First-principles data

hexagonal TaB2(0001)/trigonal Li2CeP2(0001); r²SCAN+rVV10 with HSE06 band edges (remark: this method failed a lab check: a barrier's change between two metals on one substrate); n-type Schottky barrier height: 0.32 eV; p-type Schottky barrier height: 1.12 eV